{"formula": "pristine TiN(100)", "case": "reaction [C4H9S]* + InMe3 → Me* + [C4H9S]InMe2 (InMe3 = trimethylindium) at a full inhibitor layer of butanethiol (bound by BuSH → C4H9S* + ½ H2; 5.6 per nm²), in-plane cell area 1.78 nm²", "xc": "rev-vdW-DF2//r2SCAN+rVV10", "remark": "not checked against measurements; from a constrained structure, not a true saddle; its electronic state is in doubt; the constraint may raise the top; the reference layer relaxed to a lower form", "activation barrier (from the adsorbed state) [eV]": 2.22}